Calculated properties

Ag2Au (Cmcm) / r2SCAN / unscreened plasma energy of free electrons 8.02 eV / least unscreened plasma energy over polarisations 7.93 eV / plasmonic quality −ε1/ε2 at 633 nm 4.0 / sunlight absorbed by an opaque piece 15 % / daylight through a 10 nm film 54 % / width of hyperbolic range 0.00 eV
CaPd2Sn2 (No. 12) / r2SCAN / unscreened plasma energy of free electrons 4.84 eV / least unscreened plasma energy over polarisations 4.30 eV / lowest plasmon 11.37 eV / plasmonic quality −ε1/ε2 at 633 nm 0.38 / sunlight absorbed by an opaque piece 41 % / daylight through a 10 nm film 35 %
Ba3AgZn2 (No. 123) / r2SCAN / unscreened plasma energy of free electrons 4.02 eV / least unscreened plasma energy over polarisations 3.71 eV / lowest plasmon 8.43 eV / plasmonic quality −ε1/ε2 at 633 nm 0.06 / sunlight absorbed by an opaque piece 40 % / daylight through a 10 nm film 37 %
CoZnAs (P4/nmm) / r2SCAN / unscreened plasma energy of free electrons 3.31 eV / least unscreened plasma energy over polarisations 1.53 eV / lowest plasmon 18.84 eV / sunlight absorbed by an opaque piece 55 % / daylight through a 10 nm film 34 % / width of hyperbolic range 0.00 eV
La2GaSb4 (No. 115) / r2SCAN+rVV10 / unscreened plasma energy of free electrons 4.13 eV / least unscreened plasma energy over polarisations 1.28 eV / lowest plasmon 14.29 eV / sunlight absorbed by an opaque piece 49 % / daylight through a 10 nm film 25 % / width of hyperbolic range 0.28 eV
Pd4Pt5Zn2 (C2/m) / r2SCAN / unscreened plasma energy of free electrons 4.26 eV / least unscreened plasma energy over polarisations 3.19 eV / plasmonic quality −ε1/ε2 at 633 nm 0.70 / sunlight absorbed by an opaque piece 28 % / daylight through a 10 nm film 22 % / width of hyperbolic range 0.00 eV
Heusler UAu2In / r2SCAN / unscreened plasma energy of free electrons 4.07 eV / lowest plasmon 12.70 eV / plasmonic quality −ε1/ε2 at 633 nm 0.77 / sunlight absorbed by an opaque piece 36 % / daylight through a 10 nm film 33 % / mean interband ε2 from 800 to 2500 nm 53
CaAu6Zn (No. 123) / r2SCAN / unscreened plasma energy of free electrons 5.27 eV / plasmonic quality −ε1/ε2 at 633 nm 1.1 / sunlight absorbed by an opaque piece 31 % / daylight through a 10 nm film 36 % / width of hyperbolic range 0.00 eV / mean interband ε2 from 800 to 2500 nm 43
SrMgGaSn2 (No. 119) / r2SCAN / unscreened plasma energy of free electrons 4.47 eV / least unscreened plasma energy over polarisations 3.61 eV / lowest plasmon 12.11 eV / sunlight absorbed by an opaque piece 44 % / daylight through a 10 nm film 20 % / width of hyperbolic range 0.00 eV
Ca3Au2Sb2 (No. 12) / r2SCAN+rVV10 / unscreened plasma energy of free electrons 3.60 eV / least unscreened plasma energy over polarisations 1.73 eV / lowest plasmon 11.80 eV / sunlight absorbed by an opaque piece 55 % / daylight through a 10 nm film 35 % / width of hyperbolic range 0.48 eV
V6PdAl (Pm-3) / r2SCAN / unscreened plasma energy of free electrons 2.34 eV / lowest plasmon 17.21 eV / plasmonic quality −ε1/ε2 at 633 nm 0.22 / sunlight absorbed by an opaque piece 35 % / daylight through a 10 nm film 16 % / mean interband ε2 from 800 to 2500 nm 59
Hf2CuAl (No. 123) / r2SCAN / unscreened plasma energy of free electrons 4.17 eV / least unscreened plasma energy over polarisations 3.43 eV / lowest plasmon 16.44 eV / plasmonic quality −ε1/ε2 at 633 nm 0.23 / sunlight absorbed by an opaque piece 40 % / daylight through a 10 nm film 26 %